Simulation summary

Formula, Symmetry, Case, Method, Remark, Result
adsorbed H2S on bare Re(0001), -, "coverage 0.95 per nm², reacted: split into S (on Re) and 2 × H (on Re), 2 S-H bonds opened", rev-vdW-DF2, the same calculation in r2SCAN+rVV10 missed its lab check; other products may be lower, adsorption energy of the reacted state relative to the gas-phase molecule (negative if exothermic) -3.99 eV
amorphous form of In2O3, -, "In atom (bonded to 6 O; to 5 O without the defect; 3.14 Å from the defect) at interstitial H (charge -1; as a hydroxyl; nearest metals In at 2.7 Å, In at 2.8 Å, In at 2.9 Å, In at 3.0 Å and In at 3.1 Å)", LAK on r2SCAN geometries, "such values missed their lab check, which had only other elements; a learned potential made the glass; it may ionize in a larger cell; metals trap two of the electrons, and in HSE06 such forms are almost never as stable as charge +1", QCC C_Q for In-115 -206 MHz
non-crystalline In–Ga–Zn oxide with [In]:[Ga]:[Zn] = 1:1:4, -, "In atom (bonded to 5 O; to 6 O without the defect; 3.54 Å from the defect) at an O vacancy (charge 0; the missing O was bonded to 4 Zn; nearest metals Zn at 1.5 Å, Zn at 1.8 Å, Zn at 1.9 Å, Zn at 3.2 Å and Zn at 3.3 Å)", LAK on r2SCAN geometries, "such values missed their lab check, which had only other elements; a learned potential made the glass", QCC C_Q for In-115 -184 MHz
two-atom system of uncharged Ni and Kr in free space, -, for the lowest-energy unrestricted determinant found, scalar-relativistic Hartree-Fock, unlike r2SCAN's, 2M_S at R = 0.4 Å 4; 2M_S at R = 1.5 Å 2; 2M_S at R = 1.6 Å 2; 2M_S at R = 1.8 Å 2; 2M_S at R = 2 Å 2
low-density amorphous structure of InGaZnO4 at 5.24 grams per cubic centimetre, -, "O atom (bonded to 1 In, 1 Ga and 1 Zn; 2.57 Å from the defect) at interstitial H (charge -1; as a hydroxyl; nearest metals Zn at 2.5 Å, Ga at 2.5 Å, In at 2.6 Å, In at 2.7 Å and Zn at 3.0 Å)", r2SCAN, "such values missed their lab check; a learned potential made the glass; metals trap two of the electrons, and in HSE06 such forms are almost never as stable as charge +1; includes a lasting rearrangement of the glass", C_Q(¹⁷O) 3.52 MHz; quadrupolar asymmetry parameter ηQ 0.30
dissociative attachment process e + HfH3Cl → Cl + HfH3⁻ in the gas phase, -, -, B2GP-PLYP-D3(BJ)//ωB97X-D3(BJ), not checked against measurements; a ground state's spin is unsure, "Eth (thermochemical, 0 K) 5.14 eV"
gas-phase dissociation Hf(OMe)4(NHMe2) → Hf(OMe)4 + HNMe2, -, -, B2GP-PLYP-D3(BJ)//ωB97X-D3(BJ), not checked against measurements, dissociation energy at 0 K 0.81 eV
Zr4Al3 intermetallic, P6/mmm, "aluminum on the zirconium site, Zr sublattice, 2d sites", r2SCAN, -, defect relaxation volume (189-site supercell) -6.2 Å3; minimum interatomic distance between the defect atom and Zr 3.12 angstrom; Bader charge on the Al point-defect atom -0.39 e
InAs (F-43m) at a substitutional Ge doping level of 6.6×10²⁰ cm⁻³ (In-site dopant fraction x = 3.7%), -, "neutral dopants in a periodic supercell, lattice constants fixed at the undoped r2SCAN+rVV10 values, without SOC", HSE06 on r2SCAN geometries, not checked against measurements, computed intrinsic band gap of the host material 0.399 eV
RhAl intermetallic, Pm-3m, H bound to the Rh vacancy, PBEsol on rescaled r2SCAN geometries, not checked against measurements, log10 of the vacancy concentration per host atom required to trap 50% of the H at 100 °C -11.1; log10 of the vacancy concentration per host atom required to trap 50% of the H at 400 °C -6.2; log10 of the vacancy concentration per host atom required to trap 50% of the H at 800 °C -3.9
non-crystalline In–Ga–Zn oxide with [In]:[Ga]:[Zn] = 3:1:1, -, "O atom (bonded to 2 In and 1 Ga; 3.46 Å from the defect) at an O vacancy (charge 0; the missing O was bonded to 3 In; nearest metals In at 1.9 Å, In at 1.9 Å, In at 2.0 Å, Ga at 3.5 Å and In at 3.8 Å)", LAK on r2SCAN geometries, such values missed their lab check; a learned potential made the glass, C_Q(¹⁷O) 3.70 MHz
two-atom system of uncharged Nb and Ir in free space, -, for the lowest-energy unrestricted determinant found, scalar-relativistic ωB97M-V, unlike r2SCAN's, 2M_S at R = 0.35 Å 2; 2M_S at R = 0.6 Å 2; 2M_S at R = 1.2 Å 2
rock-salt MgO, -, "vacancy-mediated aluminum diffusion on the magnesium sublattice, path: the lowest for long-range travel, charge -1", r2SCAN, not checked against measurements, activation energy for migration 2.23 eV
"methylated a-SiO2 slab modeling SiOCH, bearing 2.8 Si-CH3 groups and 1.4 OH groups per nm²", -, "tris(acetylacetonato)iridium adsorbed on a full inhibitor layer of (dimethylamino)trimethylsilane (bound by SiMe3(NMe2) + H* → SiC3H9* + C2H7N; 0.7 per nm²), 1.45 nm² supercell", r2SCAN+rVV10, crowded by its periodic images; one patch of a glass that a learned potential made; the slab may have a lower form, "shortest adsorbate–surface H–O distance (H of the adsorbate, O of the surface) 2.39 angstrom; h(Ir) of the precursor above the uppermost heavy atom of the unperturbed layer 0.2 angstrom; net Bader charge on the adsorbed molecule 0.01 e"
single V adatom on a free-standing pristine 1H-MoTe2 monolayer, -, "adsorption site, 63-atom periodic sheet", r2SCAN+rVV10, -, energy of the highest occupied state referenced to the atom-side vacuum level -4.05 eV; LUMO energy referenced to vacuum at the atom-bearing face -3.62 eV
wurtzite AlN, P63mc, "Na on Al's site, charge -2, no free-carrier scattering, 1e20 defects/cm³, 300 K, relaxation-time approximation", PBEsol (partly with r2SCAN force constants) + T-matrix and Boltzmann transport, the same calculation in r2SCAN missed its lab check on dopants that give free carriers; the defect's scattering is probably a little low, upper cutoff frequency for 50% of the cumulative phonon thermal conductivity 3.4 THz; phonon MFP Λ at κ_cum/κL = 50% 480 nm
vapor-phase ligand metathesis of SiCl(CH3)3 with BH3 giving SiH(CH3)3 and BH2Cl, -, -, CCSD(T)//ωB97X-D3(BJ), not checked against measurements, ΔH‡(298 K) relative to separated reactants on the singlet surface 57.6 kJ/mol
gas-phase reaction TaHI4 → TaI3 + HI, -, -, CCSD(T)//ωB97M-V, not checked against measurements; the saddle lies below the separated products; the products need a change of spin, single-step barrier height in enthalpy at 298 K 224.3 kJ/mol
the gas-phase dissociative electron attachment e⁻ + P(iPr)Cl2 → P(iPr)Cl + Cl⁻, -, -, PBE0-D3(BJ)//ωB97X-D3(BJ), not checked against measurements, "Eth (thermochemical, 0 K) -0.07 eV"
bare silicon (001) surface with a 2×1 reconstruction, -, "band of the Si-H stretch of SiH bonded to three Si (one mode per cell) at the reacting site after the step H2O(g) → OH* + H* (at the two atoms of one dimer (bare Si and bare Si)), cell area 2.4 nm²", rev-vdW-DF2, the product may have lower forms, mean bond length ⟨r⟩ of the stretching bonds 1.505 angstrom
an O vacancy near the interface of amorphous Al2O3 on β-Ga2O3(-201), -, "3.1 Å into the β-Ga2O3 from interface 2, at a site bonded to 3 Ga", HISS, one site in one model; the same calculation in HSE06 missed its lab check, effective correlation energy U for defect charge q = +1 -0.47 eV
polar orthorhombic (Pca21) ZrO2 with Ti on 6.25% of the cation sites, -, "(111) film at 0% biaxial strain, one quasi-random Zr30Ti2O64 cell, single domain, axis 1 the long one and 3 along the polarization as counted from fluorite", LDA, not checked against measurements, C11 383 GPa; C22 386 GPa; C33 367 GPa; C23 127 GPa; C13 116 GPa; C12 154 GPa
saddle point for the gas-phase NbI5 + Si2H6 → NbHI4 + SiH3SiH2I ligand-exchange reaction, -, S = 0 pathway, ωB97X-D3(BJ), -, Nb-I distance (breaking bond) 2.91 angstrom; Nb-I Mayer bond order (breaking bond) 0.67; Si-H distance (breaking bond) 1.78 angstrom; Si-H Mayer bond order (breaking bond) 0.28; r(Nb–H) for the bond being formed 1.75 angstrom; MBO of the forming Nb–H bond 0.59
gaseous ZrCpBr3⁻, -, "doublet, anion of: tribromo(cyclopentadienyl)zirconium", ωB97X-D3(BJ), -, shortest Zr–C bond length (central atom to ligand) 2.379 angstrom; maximum Zr–C distance (central atom to ligand) 2.536 angstrom; shortest Zr–Br bond length (central atom to ligand) 2.594 angstrom; maximum Zr–Br distance (central atom to ligand) 2.620 angstrom; smallest Br–Zr–Br bond angle 98 deg; max. bond angle Br-Zr-Br 104 deg